According to hybrid DFT (HSE06), Na_i in alpha-Si3N4 (chemical potentials referenced to the elemental phases) (remark: a lower state may be missing; not checked against measurements) has a formation energy with Fermi level in mid gap of -0.06 eV, a most stable charge with Fermi level in mid gap of 1 e and a formation energy with Fermi level at valence band top (charge +1) of -3.13 eV.
According to PBEsol on HSE06 geometries, the Vac_C–As_Si center in 4H-SiC in P6_3mc (4H polytype, charge 0, spin 1/2, on the hexagonal site of Si and the quasi-cubic site of C, about Cs symmetry, nucleus: Si with 4 C at 1.88 to 1.89 Å, 3.05 Å from the atom with the most spin) (remark: the isotropic part lacks core polarization) has an isotropic ²⁹Si hyperfine coupling a of -24.7 MHz and an axial ²⁹Si hyperfine coupling b (A∥ = a + 2b) of -2.86 MHz.
At the ωB97X-D3(BJ) level, the post-reaction complex for the gas-phase ligand metathesis RhF6 + Al(CH3)2Cl → RhClF5 + Al(CH3)2F (on the quartet potential energy surface) shows an entropy at 298 K and 1 bar relative to the separated reactants of -138.6 J/(mol K), a F-Al distance (shorter additional bond between the two reactants) of 1.82 Å, a F-Al Mayer bond order (shorter additional bond between the two reactants) of 0.58, a F-Al distance (longer additional bond between the two reactants) of 1.89 Å, a F-Al Mayer bond order (longer additional bond between the two reactants) of 0.48 and a total Hirshfeld charge on the first reactant's atoms of -0.45 e.
At the DFT (r2SCAN) level, an unsupported nanowire of diameter 0.86 nm with its axis along [10-10], made of Ru in P6_3/mmc (20 atoms in one repeat length) (remark: not checked against measurements; magnetic here, unlike the bulk, perhaps spuriously) shows an excess energy over the bulk crystal (0 K) of 1.361 eV/atom and an excess energy per nominal surface area (0 K) of 3.45 J/m².
According to ωB97M-V with measured sublimation enthalpies, the reaction MoHCp(CO)3(g) + 5/2 HCHO(g) → Mo(s) + 5/2 C2H2(g) + 11/2 CO(g) + 3 H2(g) (remark: this method missed its lab check) has a reaction enthalpy at 298 K of 5.83 eV.
According to DFT (r2SCAN), wurtzite-type GaN with boron substituted on 16.7% of the cation sites ((0001)-oriented film at +2% biaxial strain, single Ga40B8N48 special quasirandom structure) (remark: not checked against measurements) has an electromechanical coupling kt² of 1.9 %.
According to scalar-relativistic r2SCAN, an isolated neutral Y–Hf atom pair (lowest-energy electronic state found) has a highest occupied orbital energy (2.4 Å apart) of -3.33 eV.
At the transition-state theory on rev-vdW-DF2//r2SCAN+rVV10 level, the reaction [C4H9S]* + Ru(EtCp)2 → EtCp* + [C4H9S]Ru(EtCp) (Ru(EtCp)2 = bis(ethylcyclopentadienyl)ruthenium) at a full inhibitor layer of butanethiol (bound by BuSH + OH* → C4H9S* + H2O; 5.2 per nm²) on amorphous InGaZnO4 film surface with an areal OH density of 6.9/nm² (at a gas pressure of 10 Pa, in a 1.16 nm² simulation cell) (remark: not checked against measurements; from a constrained structure, not a true saddle; one patch of a glass that a learned potential made; the final products' energy is unknown; the slab has a lower form; with estimated vibrations) shows a log10 of the net rate per site in s⁻¹, ignoring competing reactions (150 °C) of -34.5, a log10 of the net rate per site in s⁻¹, ignoring competing reactions (250 °C) of -28.2 and a log10 of the net rate per site in s⁻¹, ignoring competing reactions (350 °C) of -24.0.
According to r2SCAN on HSE06 geometries, the H_i–Sn_Si center in diamond cubic Si in Fd-3m (charge 0, spin 1/2, about C3v symmetry, nucleus: Sn with 4 Si at 2.55 to 2.83 Å, part of the defect and with the most spin) (remark: this charge is never the stable one; sensitive to the k-mesh; the isotropic part lacks core polarization) has an isotropic ¹¹⁹Sn hyperfine coupling a of -1350 MHz and an axial ¹¹⁹Sn hyperfine coupling b (A∥ = a + 2b) of -255 MHz.
According to r2SCAN+rVV10, the reaction C2H4(g) → C2H4* (addition to dangling bonds; one C atom bonds to the bare site) at a bare C atom on otherwise H-covered diamond(001)-2×1 (H adsorbed on a neighbouring C atom, 1.01 nm² slab cell) (remark: this method missed its lab check on barriers) has an activation barrier (from the adsorbed state) of 0.10 eV, a transition-state energy (relative to the separated reactants) of -0.09 eV, a reverse barrier of 1.06 eV and an overall barrier (largest rise from any state to a later one) of 0.10 eV.
According to r2SCAN+rVV10, a stack of 5 WSe2 monolayers arranged as AbA BaB AcA CbC BcB (stacking written from the bottom layer up, anion sites capitalized) has a lattice constant (fixed at the lone layer's) of 3.303 Å.
At the LAK on r2SCAN geometries level, an In atom (neighbours O at 2.10, 2.13, 2.14, 2.28 and 2.37 Å; H at 1.91 Å; nearest metal Ga at 3.04 Å; 1.91 Å from the defect) at an O vacancy holding one H (charge -1; as H on metal; the missing O was bonded to 3 In and 1 Zn; nearest metals In at 2.2 Å, In at 2.2 Å, Zn at 2.3 Å, In at 2.3 Å and Ga at 3.2 Å) in amorphous In-Ga-Zn oxide (In:Ga:Zn = 4:2:3) (remark: such values missed their lab check, which had only other elements; a learned potential made the glass; it may ionize in a larger cell; metals trap two of the electrons, and in HSE06 such forms are almost never as stable as charge +1) shows a quadrupole coupling C_Q of ¹¹⁵In of 183 MHz and a field-gradient asymmetry η of 0.52.
According to r2SCAN+rVV10//rev-vdW-DF2, cyclo[CH(O)CH2CH2CHCHCH2CH2CH] adsorbed on Ir(111) (remark: the same calculation in rev-vdW-DF2 missed its lab check; some starts fell apart, so it may be short-lived) has a formation energy (against H2O(g), CH4(g) and H2(g)) of 7.33 eV.
According to ωB97M-V//ωB97X-D3(BJ), the gas-phase dissociative electron attachment e⁻ + MoCl2(PMe3) → MoCl2⁻ + PMe3 (remark: not checked against measurements) has a thermochemical threshold energy at 0 K of -0.57 eV.
According to r2SCAN+SOC + Boltzmann transport with a constant mean free path, LaIrSi3 in I4mm (relaxed using the r2SCAN functional) (remark: the same calculation in r2SCAN missed its lab check) has an apparent carrier density from the size of the mean Hall coefficient at 295 K of 7.22 ×10²² cm⁻³ and a Hall mobility at 295 K per nm of mean free path of 0.423 cm²/(V s).
According to PBEsol + Boltzmann transport with a constant mean free path, Lu3Cu4Ge4 in Immm (r2SCAN structure, axes a < b < c) (remark: the same calculation in r2SCAN missed its lab check; a component's sign depends on the scattering that is assumed; so anisotropic that a polycrystal's value can lie far from the mean) has an ordinary weak-field Hall coefficient at 295 K (negative if electron-like) (field along a) of 6.39 ×10⁻¹⁰ m³/C, an ordinary weak-field Hall coefficient at 295 K (negative if electron-like) (field along b) of 2.74 ×10⁻¹⁰ m³/C, an ordinary weak-field Hall coefficient at 295 K (negative if electron-like) (field along c) of 10.5 ×10⁻¹⁰ m³/C and an ordinary weak-field Hall coefficient at 295 K (negative if electron-like) (averaged over directions) of 6.54 ×10⁻¹⁰ m³/C.